We ran a collision-limit estimate on r²SCAN-D4//PBE0-D3(BJ) with Lindemann falloff on the gas-phase reaction Co(EtCp)2 → Co(cyclo[C(CH2)CHCHCHCH])(EtCp) + CH3 (remark: not checked against measurements; a ground state's spin is unsure) and found that its log10 of an upper bound on the rate constant in s⁻¹ (300 °C, in 100 Pa of N2) is -2.0.

When the gas-phase reaction POF3 → PF3 + O is calculated with a collision-limit estimate on CCSD(T)//PBE0-D3(BJ) with Lindemann falloff (remark: not checked against measurements; the products need a change of spin), the log10 of an upper bound on the rate constant in s⁻¹ (300 °C, in 100 Pa of N2) is -32.8.

We ran a collision-limit estimate on CCSD(T)//PBE0-D3(BJ) with Lindemann falloff on the gas-phase reaction OCHCHCO → OCCHCO + H (remark: not checked against measurements) and found that its log10 of an upper bound on the rate constant in s⁻¹ (300 °C, in 100 Pa of N2) is -17.3.

We ran a collision-limit estimate on CCSD(T)//PBE0-D3(BJ) with Lindemann falloff on the gas-phase reaction Zn(C2H5)(acac) → Zn(acac) + C2H5 (acac: acetylacetonate) (remark: not checked against measurements) and found that its log10 of an upper bound on the rate constant in s⁻¹ (300 °C, in 100 Pa of N2) is -7.4.